formula; space group; functional; remark; formation energy [eV per atom]
InSn2Sb3; Cmcm; HSE06 hybrid DFT; doubtful: it includes the strain energy of another functional's geometry; 0.02
rhombohedral NaYSSe; #160; HSE06 hybrid DFT; -; -1.99
orthorhombic NiZn2Cu5; #47; PET-OMat-S (machine-learned potential); -; -0.06
tetragonal Au5Cu3; #107; HSE06 hybrid DFT; -; -0.04
cubic BaInO3; #221; r2SCAN meta-GGA; -; -2.03
monoclinic Hf2SiGe3; #5; PET-OMAD-S (machine-learned potential); -; -0.55
rhombohedral RuCo3GeSi3; #146; AM05; doubtful: it includes the strain energy of another functional's geometry; -0.59
monoclinic Mo3ReS6Te2; #8; mBEEF; doubtful: it includes the strain energy of another functional's geometry; -0.53
orthorhombic Ca2Pt2Hg; #71; vdW-DF3-opt2; -; -0.83
cubic Li3CdIr4Rh4Al4; #215; SevenNet-0 (machine-learned potential); -; -0.61
MnNiAl2; P4/mmm; RPA@PBEsol; doubtful: it includes the strain energy of another functional's geometry; -0.42
rhombohedral Sc3In3SnSe8; #166; optB88-vdW; doubtful: it includes the strain energy of another functional's geometry; -1.06
tetragonal YAu2Al2; #139; PBEsol+SOC; -; -0.77
rhombohedral VTi3Te8; #166; rev-vdW-DF2; -; -0.59
tetragonal TaNi6Sb; #123; TM; -; -0.28
trigonal VHf2Pt2S10; #164; rev-vdW-DF2; -; -1.05
tetragonal CaTiIrAl; #129; DFT (PBEsol); -; -0.33
orthorhombic Ti15Al6Bi2As; #69; PET-MAD-S 1.6 (machine-learned potential); -; -0.35
SrNiRuSn2; P4/nmm; r2SCAN meta-GGA; -; -0.30
trigonal NaAgRuCl6; #149; r2SCAN meta-GGA; -; -0.98
tetragonal Hf3Ga2; #127; vdW-DF3-opt2; doubtful: it includes the strain energy of another functional's geometry; -0.46
Sn3PtS6Se2; P3m1; HSE06+D3(BJ); doubtful: it includes the strain energy of another functional's geometry; -0.53
monoclinic NaLiCoS2; #8; r2SCAN+rVV10; -; -1.09
monoclinic Hf2TiS6; #12; rev-vdW-DF2; -; -1.63
rhombohedral SnPb14Si; #160; r2SCAN meta-GGA; -; 0.21
tetragonal Nb4Ru3PtSi8; #121; r2SCAN meta-GGA; -; -0.43
In3GaP2As2; Cmm2; DFT-LDA; doubtful: it includes the strain energy of another functional's geometry; -0.23
rhombohedral YPd2Zn; #166; LAK; doubtful: it includes the strain energy of another functional's geometry; -0.67
monoclinic KAuCdS2; #13; mBEEF; -; -0.84
tetragonal PdAuSn4; #123; HSE06 hybrid DFT; doubtful: it includes the strain energy of another functional's geometry; -0.25
monoclinic Ag3Sn2; #12; r2SCAN+SOC; doubtful: it includes the strain energy of another functional's geometry; 0.17
rhombohedral Ca2Pd3Ga; #166; DFT (PBEsol); -; -0.79